DFT results

Cl-passivated Si(111) (one Cl per top-layer Si), recoil ejection of SiCl from the surface, kick 50° from the outward normal at a random open azimuth to the group SiCl as a whole, which has 3 Si-Si bonds to the surface and whose Si lies 2.06 Å below the highest atom, 1.15 nm² cell at 0 K, one trajectory after a recoil of 8.811 eV; r²SCAN molecular dynamics; force pulling the SiCl back (at 17.11 fs): 2.31 eV/Å; force pulling the SiCl back (at 34.51 fs): 2.18 eV/Å; force pulling the SiCl back (at 60.19 fs): 0.33 eV/Å; force pulling the SiCl back (at 85.96 fs): -0.13 eV/Å; force pulling the SiCl back (at 114.43 fs): 0.43 eV/Å; force pulling the SiCl back (at 142.21 fs): 0.62 eV/Å